{"compound": "monoclinic zirconia", "system": "Ni_Zr defect, charge -2, spin 1, about C1 symmetry, nucleus: Ni with 5 O at 1.98 to 2.27 Å, part of the defect and with the most spin", "method": "PBEsol on HSE06 geometries", "remark": "transition-metal guests' couplings missed their lab check; much of the isotropic part may be the PAW potential's error; the orbital term is left out, and may be large", "isotropic ⁶¹Ni hyperfine coupling a [MHz]": 57.3}